{"formula": "wurtzite zinc oxide", "sg": "No. 186", "case": "C_{O} defect, charge -1, spin 1/2, about C1 symmetry, nucleus: Zn with 1 C at 1.95 Å and 3 O at 1.99 to 2.03 Å, 1.95 Å from the atom with the most spin", "xc": "r2SCAN on HSE06 geometries", "remark": "the isotropic part lacks core polarization", "a_iso(⁶⁷Zn) [MHz]": 35.7, "b(⁶⁷Zn) (hyperfine convention A∥ = a + 2b) [MHz]": 6.42}